TiAgLiMgSe4 in I-4 / PBEsol+DMFT / long-time d-shell moment in the paramagnet (maximum over sites): 0.000 μ_B / largest instantaneous d-shell magnetic moment: 1.478 μ_B
MoNbAl2 in P4/mmm / HSE06 / calculated energy gap: 0.0 eV
Al8Pt3Ni in Pm-3m / PBEsol / DOS within ~0.4 eV of EF: 0.408 states/eV per atom
ordered CdGeAs0.5P1.5 in C2 / evGW@r2SCAN / calculated minimum vertical band gap: 1.425 eV